Simulation summary

Formula  Space group  Functional  Remark  Mixing energy relative to Ga₃P₂N and Ga₃As₂N in the Cmc21 structure [meV atom⁻¹]
triclinic Ga₆AsP₃N₂  P1, no. 1  DFT-PBEsol  -  2.854
monoclinic Ga₃AsPN  P2₁, no. 4  PW91  doubtful: it includes the strain energy of another functional's geometry  2.790